At the r²SCAN level, F on O's site in beta-Ga2O3 (space group C2/m) (on the 4i site with 3 Ga neighbours at a mean 1.91 Å) shows a QTAIM charge of the F atom with the defect in the +1 charge state of -0.79 e.